Computed values

formula	symmetry	functional	result
orthorhombic NiCoSi<sub>2</sub>	Pmm2	PBEsol	density of states within about 0.4 eV of the Fermi energy 0.407 states/eV per atom; spin polarization near E<sub>F</sub> -13.59 %; maximum atom-resolved spin moment 0.256 μB
zinc-blende aluminum phosphide	-	PBEsol	mean atomic volume 20 A^3/atom